According to PET-OMat-S (machine-learned potential), Ta(Zr) in C15 Zn₂Zr in Fd3̄m, cubic (substitution level 1/8) has a ΔE_sub of 0.84 eV.